Q: What does MACE-MPA-0 (machine-learned potential) give for Al2IrDy (Cmcm) (remark: not the ground state)?
A: The VRH shear modulus G is 43.51 GPa, the Young's modulus (Voigt–Reuss–Hill average) is 113.2 GPa, the ν_VRH is 0.301, the polycrystalline longitudinal sound velocity is 4.144 km/s, the aggregate shear-wave velocity V_S is 2.212 km/s and the Debye temperature Θ_D from the average sound velocity is 275.3 K.

Task: estimate the MACE-MPA-0 (machine-learned potential) result for Ru4RhHf5 (P4/mmm).
Answer: VRH shear modulus G 73.59 GPa, Young's modulus (Voigt–Reuss–Hill average) 194.9 GPa, single-crystal elastic constant C11 303.3 GPa, single-crystal elastic constant C12 127.8 GPa, single-crystal elastic constant C13 131.6 GPa and single-crystal elastic constant C33 279.4 GPa